monoclinic ordered Zr0.5Ti0.5S3 (space group Pm) was studied in rVV10, where its formation energy equals -1.25 eV/atom.
orthorhombic ordered Sn0.6Si0.4 (space group Imm2) (+1% strain applied along the [010] axis) was studied in r2SCAN (remark: without LO-TO splitting), where its highest zone-center phonon frequency equals 383 cm-1.